Simulation summary

Zr5Ge3 (P63/mcm); r2SCAN meta-GGA; phonon free energy at 50 K 32 meV per atom; phonon free energy at 100 K 29 meV per atom; phonon free energy at 200 K 12 meV per atom; phonon free energy at 298 K -16 meV per atom; phonon free energy at 600 K -145 meV per atom; phonon free energy at 1000 K -375 meV per atom
Ga3LaCaS7 (P21); r2SCAN meta-GGA; C44 29.5 GPa; C55 20.3 GPa; C66 13.2 GPa; C15 0.6 GPa; C25 3.5 GPa; C35 0.9 GPa